Simulation summary

formula; space group; system; functional; remark; surface formation energy [J/m²]
Ti2V2C3(001) slab; C2/m; slab thickness = 9.9 Å; PET-OMat-S (machine-learned potential); -; 2.1
Li2IrSi3(10-10) slab; P63/mmc; slab thickness = 12.9 Å; r2SCAN+SOC; doubtful: it includes the strain energy of another functional's geometry; 1.0
HfNb6Mo2(100) slab; C2/m; slab thickness = 9.8 Å; DFT-r2SCAN; -; 2.9
LiPdH(110) slab; P4/mmm; slab thickness = 21.4 Å; DFT-HSE06; doubtful: it includes the strain energy of another functional's geometry; 0.9
IrPd5; P-6m2; (11-20) surface, 8.2 Å film; vdW-DF3-opt2; doubtful: it includes the strain energy of another functional's geometry; 2.1
W4Cr5(110) slab; I4/mmm; slab thickness = 12.6 Å; r2SCAN+rVV10; -; 3.6
SrAg2Al2(110) slab; P4/nmm; slab thickness = 8.8 Å; SG4; doubtful: it includes the strain energy of another functional's geometry; 1.0
K3InBr4(100) slab; I4/mmm; slab thickness = 16.3 Å; DFT-HSE06; -; 0.1
CaPd2GeSi(100) slab; I4mm; slab thickness = 4.2 Å; HSEsol+SOC; doubtful: it includes the strain energy of another functional's geometry; 1.2
CuAl2-type Ta2Ni(100) slab; -; slab thickness = 12.3 Å; DFT-r2SCAN; -; 3.0
Rh2Al3(10-10) slab; P-3m1; slab thickness = 10.8 Å; DFT-PBEsol; -; 2.2
Pt3Cu4(100) slab; C2/m; slab thickness = 10.4 Å; EAM (force field); -; 2.3
Ta8Cr(110) slab; I4/mmm; slab thickness = 13.8 Å; DFT-HSE06; doubtful: it includes the strain energy of another functional's geometry; 2.6
In3PSb2(11-20) slab; P-3m1; slab thickness = 4.0 Å; DFT-PBEsol; -; 0.4
Ca6ZnAl(100) slab; I4/mmm; slab thickness = 13.2 Å; DFT-r2SCAN; -; 0.6
NbPt6Ni2; C2/m; (100) surface, 22.0 Å film; DFT-PBEsol; -; 2.1